Task: estimate the r2SCAN with HSE06 band edges result for Nb on InGaAs2(001) (remark: this method failed a lab check: a barrier's change between two contacts on one III–V crystal; this method failed a lab check: a barrier's change between two nitrides or other such compounds on Si or Ge).
Answer: ΦBn -0.0192 eV and ΦBp 0.538 eV

Q: What does r2SCAN+rVV10 with HSE06 band edges give for NbAu₂(112̄0) on a MgO₂H₂(0001) substrate, lattice match 2 (remark: this method failed a lab check: a barrier's change between two metals on one substrate)?
A: The ΦBn is 2.56 eV and the ΦBp is 3.98 eV.

Q: What does r2SCAN+rVV10 with HSE06 band edges give for CoGe₂(111) on a BeTe(100) substrate, lattice match 2 (remark: this method failed a lab check: a barrier's change between two metals on one substrate)?
A: The ΦBn is 1.74 eV and the ΦBp is 0.645 eV.

Q: What does r2SCAN with HSE06 band edges give for the WSi₂/SiGe(001) metal-semiconductor junction?
A: The ΦBn is 0.670 eV and the ΦBp is 0.365 eV.

Q: What does r2SCAN+rVV10 with HSE06 band edges give for Hf(0001) on a scheelite-type LiYF₄(112) substrate?
A: The ΦBn is 3.28 eV.

Task: estimate the r2SCAN+rVV10 with HSE06 band edges result for Fm-3m TaN(100) on R3m Ga3PO7(11-20) (remark: this method failed a lab check: a barrier's change between two metals on one substrate).
Answer: ΦBn 0.904 eV and ΦBp 4.56 eV

Task: estimate the r2SCAN with HSE06 band edges result for TiGe2 on InAs(001) (remark: this method failed a lab check: a barrier's change between two contacts on one III–V crystal; this method failed a lab check: a barrier's change between two nitrides or other such compounds on Si or Ge).
Answer: ΦBn -0.552 eV and ΦBp 0.801 eV

Task: estimate the r2SCAN+rVV10 with HSE06 band edges result for single-layer MoS₂ in contact with MoSi₂(110) (remark: this method failed a lab check: a barrier's change between two contacts, against spectra).
Answer: ΦBn 0.436 eV and ΦBp 1.64 eV